Computed values

formula & symmetry & case & method & result \\
\hline
δ-Al3Ni2 & P-3m1 & Ge substituting for Ni, 1 in 12 & AM05 & density of states within about 0.4 eV of the Fermi level 0.230 states/eV per atom \\
CsRbC$_{2}$ & No. 62 & neutral cesium monovacancy, 32-atom cell, from the pure elements & r²SCAN & formation energy 3.02 eV \\